Simulation summary

| Formula | Method | Remark | Total-energy difference E − E_P3m1 [meV atom⁻¹] |
|---|---|---|---|
| 6H-SiC | MACE-MPA-0 (machine-learned potential) | doubtful: it includes the strain energy of another functional's geometry | -786.0 |